Task: estimate the r²SCAN+rVV10 result for a substrate-free Hf0.5Zr0.5O2 film 6 cation layers thick, cut parallel to the (001) plane of the monoclinic P21/c crystal (Hf and Zr in alternate planes, 2×1 cell, bare, doped with 1 N for O and 1 F for O per 53 Å² cell, dopants in the second cation layer at the face with the lower vacuum level before doping) (remark: not checked against measurements).
Answer: shortest distance from N to F 3.85 Å and mean change in the bond vectors far from the dopants 0.01 Å

Task: estimate the RPBE ΔSCF on r²SCAN+rVV10 geometries result for a Ta atom (in Cl3Ta; bonded to 3 Cl, and to 3 N of the surface) of the adsorbed product of the step N-TaCl4* + H → N-TaCl3* + HCl (earlier: TaCl5 binds at N-H and loses Cl as HCl) on θ-TaN(0001), with a full layer of NH in the places of the next N (1.12 nm⁻² coverage) (remark: its lab check passed, but had no case like this; an idealized termination; the program warned about the relaxation's electronic state; the slab is probably too thin, so it may be 0.4 eV off; the product may have lower forms; less sure for a transition metal in a compound).
Answer: core-level Ta 4f7/2 binding-energy shift (relative to the substrate's own line) 0.81 eV

Q: What does PBEsol give for polar orthorhombic (Pca21) ZrO2 with Sc on 3.12% of the cation sites and V on 3.12% of the cation sites (stress-free, one quasi-random Zr30ScVO64 cell, lowest unconstrained path found for polarization reversal in 32 formula units) (remark: not checked against measurements; its saddle is one of uniform reversal)?
A: The switching barrier is 22.8 meV per formula unit.

Task: estimate the PBEsol on HSE06 geometries result for F on O's site next to Ti on Zr's site in monoclinic ZrO2 (space group P21/c) (charge -1, spin 1, on the O site with 3 Zr at a mean 2.09 Å, about C1 symmetry, nucleus: O with 3 Zr at 2.11 to 2.22 Å and 1 Ti at 2.18 Å, 2.18 Å from the atom with the most spin).
Answer: isotropic ¹⁷O hyperfine coupling a 1.99 MHz, axial ¹⁷O hyperfine coupling b (A∥ = a + 2b) -1.82 MHz, quadrupole coupling eQVzz/h of ¹⁷O 0.63 MHz and net spin on the atom (in its Voronoi cell) 0.046 electrons

Task: estimate the r²SCAN result for VAl3 (space group I4/mmm) (D022 structure, in shear on (001) along [110], other stresses relaxed) (remark: this method missed its lab check; run without spin, though a magnetic state lies lower at the highest stress; in r2SCAN an instability sets in before the peak).
Answer: ideal shear strength (first peak of the true stress) 18.5 GPa and ratio of the ideal strength to the shear modulus 0.159

Task: estimate the r²SCAN result for an O atom (bonded to 2 Ga and 1 Zn; 3.95 Å from the defect) at an O vacancy holding one H (charge +1; as H on metal; the missing O was bonded to 2 Ga and 1 Zn; nearest metals Ga at 1.7 Å, Zn at 2.1 Å, Ga at 2.4 Å, Zn at 3.5 Å and Zn at 3.6 Å) in amorphous phase of In-Ga-Zn-O with 1:1:2 cation stoichiometry (remark: not checked against measurements; a learned potential made the glass; without the cell's charged background, about 0.2 eV higher per unit of positive charge; with the core hole its sign may differ).
Answer: initial-state O 1s binding-energy shift (relative to its element's mean in the defect-free film) 0.26 eV and initial-state O 1s binding-energy shift (relative to the same atom without the defect) 0.00 eV

Q: What does HSE06 on r²SCAN geometries give for an In atom (bonded to 4 O at 2.03 to 2.10 Å) in amorphous phase of In-Ga-Zn-O with 4:1:1 cation stoichiometry (quenched structure 7, no defects) (remark: such values missed their lab check, which had only other elements; a learned potential made the glass)?
A: The quadrupole coupling C_Q of ¹¹⁵In is 214 MHz.

Task: estimate the r²SCAN result for an extra Mo atom in ordinary-density amorphous SiO2 built by bond switching (defect charge 0, energetically preferred site of each cell, arithmetic mean over cells) (remark: not checked against measurements; the glass is a bond-switching model).
Answer: solution energy (against bulk Mo) 4.70 eV and solution energy (against a free Mo atom) -0.92 eV